Computed values

| Formula | Space group | Functional | Remark | Result |
|---|---|---|---|---|
| cubic Ba₂GdCmO₆ | #225 | r2SCAN meta-GGA | - | calculated Eg 0.0 eV |
| C14H34N4O4 | P-1 | r²SCAN+rVV10 | - | elastic modulus c24 14.0 GPa; elastic modulus c25 8.3 GPa; elastic modulus c26 11.6 GPa; elastic modulus c34 3.6 GPa; elastic modulus c35 1.0 GPa; elastic modulus c36 3.8 GPa |
| tetragonal intermetallic YMg₃Zn₄ | #123 | r2SCAN meta-GGA | - | electric field gradient (EFG) Vzz at yttrium nuclei -1.86 ×10²¹ V/m²; Y-site field-gradient asymmetry parameter 0.00; electric field gradient (EFG) Vzz at zinc nuclei 1.09 ×10²¹ V/m²; Zn-site field-gradient asymmetry parameter 0.06; magnitude of the Zn quadrupole coupling constant 3.23 MHz; highest nuclear quadrupole resonance frequency of zinc 0.967 MHz |
| rhombohedral intermetallic Mg₄Pd₅Bi₄ | #160 | r2SCAN meta-GGA | - | real part of the dielectric function at 633 nm 3.2; dielectric loss factor ε″ at 633 nm wavelength 8.4 |
| Ir7Zn | Fm-3m | r2SCAN meta-GGA | metallic, and in good metals electrons carry most of the heat | κe (Wiedemann–Franz, 300 K) 73 W/(m K); ratio of bulk modulus to shear modulus 1.90; longitudinal sound velocity vL 5.28 km s⁻¹; shear-wave speed cs 2.93 km s⁻¹; average acoustic velocity 3.27 km s⁻¹; Debye temp. 402 K; κL,min 1.1 W/(m K) |
| monoclinic yttrium ultraphosphate | #15 | r2SCAN meta-GGA | - | Bader volume averaged over Y sites 11.9 Å^3; Bader volume averaged over P sites 2.9 Å^3; Bader volume averaged over O sites 16.3 Å^3 |
| LiHfSnS4 | Imma | r2SCAN meta-GGA | - | abs. cross section per particle volume (small sphere in water, 400–700 nm) 9.7 μm²/μm³; abs. cross section per particle volume (small sphere in water, 700–1350 nm) 5.0 μm²/μm³ |
| monoclinic intermetallic Sr₃Ag₂Sn₄ | #12 | r2SCAN meta-GGA | - | density of states at the Fermi level with spin-orbit coupling 0.54 per eV per atom |
| tetragonal ZrNiRu₂B (zirconium nickel ruthenium boride) | #123 | r2SCAN meta-GGA | - | modulus of rigidity 119 GPa; Young's modulus (Y) 304 GPa; Poisson ratio 0.28; ρ 9.16 g/cm^3; B 233 GPa; universal elastic anisotropy (AU) 0.33 |
| tetragonal LaPd₃Ge (lanthanum palladium germanide) | #107 | r2SCAN meta-GGA | - | bulk modulus 121 GPa |
| ZrRhP | Pnma | r2SCAN meta-GGA | - | real part of the dielectric function at 633 nm 9.0; dielectric loss factor ε″ at 633 nm wavelength 27 |
| BaSrCuTe3 | Cmcm | r²SCAN+rVV10 | - | 450 nm reflectance 23 %; 550 nm reflectance 17 %; 633 nm reflectance 12 %; 650 nm reflectance 11 % |